Compound & Symmetry & Case & Functional & Result \\
\hline
monoclinic ordered MoSe0.25Te1.75 & Cm, #8 & - & LDA & calculated widest gap near the Fermi level 0.676 eV; calculated gap between filled and empty levels 0.676 eV \\
tetragonal intermetallic SrCuGa6 & P4/mmm, #123 & neutral Ga monovacancy (V(Ga)) (next to 2 Cu and 3 Ga), supercell size: 32 atoms & r2SCAN & density of states within about 0.4 eV of the Fermi level 0.268 states/eV per atom \\